Calculated properties

compound & space group & case & method & remark & result \\
\hline
MnPt3O8 & - & nanosheet & HISS & - & calculated largest spacing between adjacent energy levels near the Fermi level 3.564 eV; calculated energy gap between occupied and unoccupied states 3.564 eV; largest atomic spin magnetic moment 2.895 Bohr magnetons \\
alpha-silver gallate & - & Pd_Ga, 1 out of 7 & r2SCAN & - & total magnetic moment per cell 0.935 Bohr magnetons; largest atomic spin magnetic moment 0.572 Bohr magnetons \\
ordered EuSe1.5S0.5 & Imm2, orthorhombic & - & PET-OMat-S (machine-learned potential) & - & mean atomic volume 27.5 Å3/atom \\
RuAuZn2 & P4/mmm, tetragonal & V_Au⁰, 32-site supercell, all Δμ = 0 relative to the elemental phases & r2SCAN+SOC & doubtful: it includes the strain energy of another functional's geometry & ΔEf 1.34 eV \\